Simulation summary

According to r²SCAN on r²SCAN+rVV10 geometries, a C atom (in C2H5; bonded to 3 H and C) of reacted GaEt3 (split into C4H10Ga (on Al and Ni) and C2H5 (on Al and Ni)) on pristine NiAl (110) facet (adsorbed at an areal density of 1.08/nm²) (remark: other products may be lower) has a Bader effective charge of carbon in the ground state of 0.00 e, a Bader charge of C with the core hole (hole charge included) of -1.10 e and a Bader electrons gained by the adsorbate upon core-hole creation (overestimates the charge transfer) of 0.51.
According to ωB97M-V/SMD//B3LYP-D4, the second intermediate in the cleavage of the Si–N bond of the SiCN cluster model Si(NH2)3-NHCH3 by OH⁻ in aqueous solution (3 further explicit waters, etchant at 1 mol/L, associative path; at this point: adduct) has a WBI of the Si–N bond to the leaving group of 0.38, an intrinsic atomic orbital (IAO) charge on the Si center of 1.71 e, a leaving N atom charge (IAO) of -0.64 e and a Wiberg index of the Si–O bond just formed of 0.58.
At the optB88-vdW//r²SCAN+rVV10 level, tetrakis(dimethylamido)hafnium adsorbed on a full inhibitor layer of methanesulfonic acid (bound by MeSO3H → CH3SO3* + ½ H2; 5.4 per nm²), less one molecule per cell, on bare Cu(111) (1.48 nm² cell) (remark: not checked against measurements; the inhibitors move aside, over an unknown barrier; the reference layer relaxed to a lower form) shows a molecular E_ads, negative for exothermic adsorption of -1.56 eV.
At the LAK on r²SCAN geometries level, an In atom (bonded to 5 O; 3.60 Å from the defect) at an O vacancy (charge 0; the missing O was bonded to 3 In and 1 Zn; nearest metals In at 2.0 Å, In at 2.0 Å, In at 2.7 Å, Zn at 2.7 Å and Zn at 2.9 Å) in a-InZnO (In:Zn = 1:3) (remark: such values missed their lab check, which had only other elements; a learned potential made the glass; it may ionize in a larger cell) shows a ¹¹⁵In quadrupole coupling C_Q (eQV_zz/h) of 245 MHz.
According to r2SCAN, S substituting for Al at the (101)[010] symmetric tilt grain boundary in θ-CuAl2 (substituting on the most open Al site, one solute atom per 0.92 nm²) (remark: not checked against measurements; a lower structure of the clean boundary exists) has a segregation energy from substitutional solution in the CuAl2 bulk (negative when the solute is bound) of -0.46 eV.
At the r2SCAN level, an O atom (bonded to 3 Ga; 2.78 Å from the defect) (the higher in shift of 2 such) at an O vacancy holding one H (charge +1; as H on metal; the missing O was bonded to 2 Ga and 1 Zn; nearest metals Ga at 1.9 Å, Ga at 2.0 Å, Ga at 3.2 Å, Ga at 3.3 Å and Zn at 3.5 Å) in a-GaZnO (Ga:Zn = 5:1) (remark: not checked against measurements; a learned potential made the glass; without the cell's charged background, about 0.2 eV higher per unit of positive charge; with the core hole its sign may differ) shows an initial-state contribution to the O 1s binding energy shift from the average over O atoms in the defect-free film of 0.33 eV and an O 1s BE shift (initial state only, same atom, defective minus pristine) of 0.13 eV.
At the HSE06 on r²SCAN geometries level, a Ga atom (neighbours O at 1.87, 1.88, 1.90 and 2.02 Å; nearest metal Zn at 2.83 Å; 1.85 Å from the defect) at an O vacancy holding one H (charge 0; as H on metal; the missing O was bonded to 1 In and 2 Ga; nearest metals In at 1.7 Å, Ga at 1.8 Å, In at 2.7 Å, Ga at 2.8 Å and Ga at 3.3 Å) in amorphous In-Ga-Zn-O (In:Ga:Zn = 1:2:1) (remark: a learned potential made the glass; it may ionize in a larger cell; this form is never the stable one in HSE06) shows a Ns↑ − Ns↓ in the atom's PAW sphere of 0.046 electrons, a l = 1 projected spin population in the atom's PAW augmentation sphere of 0.043 electrons and a d component of the site-projected spin magnetisation (PAW sphere) of 0.013 electrons.
At the TASK on r²SCAN geometries level, the coherent twin boundary on (111) in GaAs in F-43m (a rotation twin, under 2% tensile biaxial strain in the plane, repeated every 36 Å) (remark: not checked against measurements; a shift away from the gap comes only from the repetition) shows a theoretical bandgap narrowing of -0.012 eV, a valence band maximum relative to that of the perfect crystal of -0.003 eV and a CBM shift relative to the perfect crystal of 0.008 eV.
According to HSE06 on r²SCAN geometries, an In atom (bonded to 6 O; to 5 O without the defect; 2.81 Å from the defect) at interstitial H (charge -1; as a hydroxyl; nearest metals In at 2.6 Å, In at 2.6 Å, In at 2.7 Å, Ga at 2.8 Å and In at 2.8 Å) in amorphous In-Ga-Zn-O (In:Ga:Zn = 2:2:1) (remark: such values missed their lab check, which had only other elements; a learned potential made the glass; it may ionize in a larger cell; metals trap two of the electrons, and in HSE06 such forms are almost never as stable as charge +1; the sign means little, as η is near 1) has a ¹¹⁵In quadrupole coupling C_Q (eQV_zz/h) of 238 MHz.
According to PBEsol, polar orthorhombic (Pca21) HfO2 with N on 9.38% of the anion sites and compensating vacancies on 4.69% of the O sites (stress-free, Hf32O55N6 cell) (remark: not checked against measurements) has a bulk modulus K (VRH) of 222 GPa and a G_VRH of 97 GPa.
According to harmonic transition-state theory on RPBE//rev-vdW-DF2, the reaction SiI3N(CH3)2* → SiI2N(CH3)2* + I* on Si-terminated C49-TiSi2(021) (axes a < c < b) (remark: the reactant is unbound in this method, so this means little) has a log10 k_fwd (s⁻¹) at 200 °C of 12.0, a log10 k_fwd (s⁻¹) at 300 °C of 12.2 and a log10 k_fwd (s⁻¹) at 400 °C of 12.4.
According to B2GP-PLYP-D3(BJ)//ωB97X-D3(BJ), the gas-phase dissociative ionization e⁻ + RuCp(CO) → RuCp + CO⁺ + 2 e⁻ (remark: not checked against measurements) has a 0 K thermochemical limit for the reaction of 16.51 eV.
According to transition-state theory on rev-vdW-DF2//r²SCAN+rVV10 (no better than guessing on published processes), the initial uptake of MoF6 with no inhibitor on bare cubic TaN(100), distorted versus amorphous Si3N4 with 4.3 NH2 and 4.3 NH per nm² (10 Pa precursor partial pressure) (remark: this method missed its lab check on sticking probabilities; first steps on ideal surfaces, not a film's selectivity; one patch of a glass that a learned potential made; the slab has a lower form; this approach missed its lab check on selectivity; uptake on TaN(100) may be too high) has a log10(rate on TaN(100) / rate on Si3N4) at 250 °C of 2.2, a log10(rate on TaN(100) / rate on Si3N4) at 400 °C of 2.9 and a log10(rate on TaN(100) / rate on Si3N4) at 550 °C of 3.3.
At the HSE06 level, interstitial H in wurtzite AlN in P63mc (charge 0, spin 1/2, about C3v symmetry, nucleus: Al with 4 N at 1.89 to 1.92 Å and 1 H at 1.97 Å, 1.97 Å from the atom with the most spin, mean of 3 alike) (remark: this charge is never the stable one; the isotropic part lacks core polarization) shows a smallest-magnitude principal value of the ²⁷Al hyperfine tensor of -10.2 MHz, a ²⁷Al principal hyperfine constant Aii (middle in magnitude) of -14.3 MHz and a largest-magnitude principal value of the ²⁷Al hyperfine tensor of -14.4 MHz.
At the r²SCAN + T-matrix level, Bi_Si in zinc-blende silicon carbide (q = +1) (remark: not checked against measurements; the defect's scattering is probably a little low; a weak resonance can come from the cell's size) shows a phonon frequency at the scattering resonance of 3.5 THz.
At the rev-vdW-DF2//r²SCAN+rVV10 level, the reaction O-H* + Hf(OiPr)4 → O-Hf(OiPr)3* + iPrOH (Hf(OiPr)4 = tetraisopropoxohafnium) at a full inhibitor layer of acetic acid (bound by AcOH + OH* → C2H3O2* + H2O; 3.4 per nm²) on OH-terminated amorphous SiO2 (4.1 OH nm⁻²) (1.45 nm² of surface per supercell) (remark: not checked against measurements; one patch of a glass that a learned potential made; the separated products may be too high; the slab has a lower form) shows a ΔEr for non-interacting reactants going to non-interacting products of -0.50 eV.
At the a collision-limit estimate on ωB97M(2)//PBE0-D3(BJ) level, the gas-phase reaction SiBr(OMe)3 → SiBr(OMe)2 + OMe (remark: not checked against measurements) shows a log₁₀ of the upper-bound high-pressure-limit rate coefficient in s⁻¹ at 200 °C of -36.3, a log₁₀ of the upper-bound high-pressure-limit rate coefficient in s⁻¹ at 300 °C of -26.5 and a log₁₀ of the upper-bound high-pressure-limit rate coefficient in s⁻¹ at 400 °C of -19.7.
At the r2SCAN level, antipolar orthorhombic HfO2 (Pbca) with 12.5 cat.% Gd, 6.25 cat.% Ge and charge-compensating oxygen vacancies (3.12% of O sites) (fully relaxed Hf26Gd4Ge2O62 supercell, one special quasi-random structure) (remark: not checked against measurements; a more distorted form of the stress-free antipolar phase is lower; 4f levels left out) shows a theoretical bandgap (counting any defect levels) of 4.20 eV.
According to harmonic transition-state theory on rev-vdW-DF2, the elementary step Rh(cyclo[C(CH2)CHCHCHCH])(CHD)* → Rh(CHD)* + cyclo[C(CH2)CHCHCHCH]* over Rh(111) (chd: 1,3-cyclohexadiene) (remark: this method missed its lab check on barriers; no saddle, as the path falls straight to the products) has a log10 k_fwd (s⁻¹) at 200 °C of 10.7, a log10 k_fwd (s⁻¹) at 300 °C of 11.1, a log10 k_fwd (s⁻¹) at 400 °C of 11.3 and a lg(k_rev/s⁻¹) at 300 °C, site-normalised, unit coverages of 7.8.
At the CCSD(T)//ωB97X-D3(BJ) level, Br⁻ production by DEA to gas-phase LaOBr with LaO as the neutral fragment (remark: not checked against measurements) shows a 0 K thermochemical limit for the reaction of 0.93 eV.
According to r²SCAN+rVV10, perovskite SrTiO3:La,Al (1 La_Sr + 1 Al_Ti per 4 f.u.) (lowest arrangement found, (110) film at -2% biaxial strain, space group Pm) (remark: not checked against measurements; for one orientation of the dopants; its symmetry isn't settled) has a VBM O fraction of 0.96 and a Ti weight at the conduction band minimum (CBM) of 0.94.
According to r²SCAN+rVV10, a wurtzite-phase Al0.67Sc0.33N (0001) layer between two grounded B-terminated TiB2 (0001) contacts (thickness 8 cation layers, zigzag-chain ordering of the minority cation, TiB2 in the AlB2 structure strained to the film's in-plane lattice, single domain, abrupt interfaces) (remark: this method missed its lab check; the electrode is strained by up to 6.8%; an electrode reconstructed; includes any change in the interface's bonding) has a change in electron Schottky barrier height on polarization reversal (P away from minus toward the electrode) of -1.44 eV, an n-type Schottky barrier shift for P away from the electrode relative to P toward it, rescaled to a thick ferroelectric layer of -1.29 eV and an effective screening length λ of -0.054 Å.
At the transition-state theory on r²SCAN+rVV10 level, one Ar atom in amorphous phase of Si3N4 (at the migration bottleneck of one model cell, inside a ring containing 5 Si and 5 N, centre 2.03 Å from the nearest atom of the guest-free glass, minimum guest–host distance 2.40 Å (Ar–Si)) (remark: not checked against measurements; a learned potential made the glass; bonds of the glass change; uncertain by an order of magnitude or more; a real film may be far more permeable) shows a decimal logarithm of the permeability P (mol m⁻¹ s⁻¹ Pa⁻¹) of that simulation cell in the dilute-gas limit at 25 °C of -129.3, a decimal logarithm of the permeability P (mol m⁻¹ s⁻¹ Pa⁻¹) of that simulation cell in the dilute-gas limit at 200 °C of -86.9, a decimal logarithm of the permeability P (mol m⁻¹ s⁻¹ Pa⁻¹) of that simulation cell in the dilute-gas limit at 400 °C of -65.4 and a decimal logarithm of the permeability P (mol m⁻¹ s⁻¹ Pa⁻¹) of that simulation cell in the dilute-gas limit at 900 °C of -43.7.
According to r²SCAN+rVV10, Cd-doped monoclinic ZrO2 (P21/c) with Cd on 9.38% of cation sites and charge-compensating vacancies on 4.69% of O sites (fully relaxed Zr29Cd3O61 supercell, one special quasi-random structure) has a mean net Bader charge of Cd of 1.33 e, a mean net Bader charge of Zr of 2.67 e and a mean net Bader charge of O of -1.34 e.
According to ωB97M-V//r²SCAN+rVV10 with a CCSD(T) cluster correction, the reaction Si-H* + GeH4 → Si-GeH3* + H2 on Si0.5Ge0.5(100)-(2×1), with one H on each dimer atom (1.22 nm² cell) (remark: not checked against measurements; one random arrangement of the alloy; other bonds change too) has an E(adsorbed products) − E(separated reactants) of -0.33 eV, a ΔEr for non-interacting reactants going to non-interacting products of -0.30 eV and an E_des of the gaseous product of 0.03 eV.
According to r2SCAN, Cl substituting for Si at the coincidence interface of C54 TiSi2(001) with Si-terminated 3C-SiC(111) (most stable site, one solute atom per 0.59 nm², matched at 3:7 surface cells, rotated by 10.7°, SiC strained by 1.6% and 1%, with a the shortest axis and c the longest) (remark: an idealized interface, with no sites tried inside the SiC) has a nearest Ti neighbour distance from the Cl solute of 2.44 Å, a nearest Si neighbour distance from the Cl solute of 2.76 Å, a nearest C neighbour distance from the Cl solute of 3.29 Å, a Bader charge of the Cl solute of -0.79 e, a Hirshfeld magnetic moment of the Cl solute of 0.00 μB and a Voronoi polyhedral volume of the Cl solute atom of 16.1 Å³.
According to HSE06 on r²SCAN geometries, an O atom (bonded to 2 In, 1 Ga and 1 Zn at 1.86 to 2.35 Å) in InGaZnO4 (amorphous) (quenched sample no. 7, free of defects) (remark: such values missed their lab check; a learned potential made the glass) has a ¹⁷O quadrupolar coupling constant C_Q of 3.60 MHz.
At the PBEsol on r²SCAN+rVV10 geometries level, Ba-for-Pb substitution at the (100) 180° domain wall of tetragonal PbTiO3 (epitaxially strained to SrTiO3 (a and b fixed), charge state q = 0, defect at fractional coordinates (0, 0, 0) of the non-polar parent cell, one defect per 65 Å² of wall) (remark: not checked against measurements) shows a binding energy of the defect to the domain wall, positive for attraction of 0.152 eV and an unsigned energy difference of the defect between the two domains of 0.001 eV.
At the r²SCAN+rVV10 level, initially bare Si(100), with buckled dimers (p(2×2)), after adsorbing 0.8 HF per nm² (1.18 nm² cell) (remark: from a provisional projection) shows a ⟨ICOHP⟩ of H–Si bonds, added H bound to 1 Si of -6.09 eV and a mean H-Si bond order (ICOBI) for added H bonded to 1 Si of 0.94.
At the PBEsol on r²SCAN+rVV10 geometries level, a free-standing (-111) slab of monoclinic (P21/c) Hf0.5Zr0.5O2 with 5 cation layers (layer-by-layer Hf/Zr alternation, 1 O per surface exchanged for F (2 F per O) in a 44 Å² cell) (remark: not checked against measurements) shows a γ_surf (mean of both faces, relative to the crystal and free HF and H2O at 0 K) of 0.32 J/m2, a formation energy relative to bulk monoclinic P21/c and gas-phase HF and H2O at 0 K of 87.4 meV per cation, a reaction energy relative to the bare film per O replaced by 2 F, consuming HF and releasing H2O (negative if favorable) of -2.218 eV and an absolute vacuum-level difference between the two surfaces of 0.08 eV.
According to ωB97M-V//ωB97X-D3(BJ), the gas-phase ion-pair formation e⁻ + MgMe(NH2) → MgMe⁺ + NH2⁻ + e⁻ (remark: not checked against measurements) has a 0 K thermochemical limit for the reaction of 9.53 eV.
At the ωB97M-V//ωB97X-D3(BJ) level, the gas-phase silylation Ir(CH2CHCHCH2)Cp + SiH4 → Ir(CH2CHCHCH2)(SiH3) + CpH (remark: not checked against measurements) shows a relative enthalpy ΔH of the singlet TS in step 2 of 2 at 298 K (separated reactants as zero) of 113.2 kJ/mol.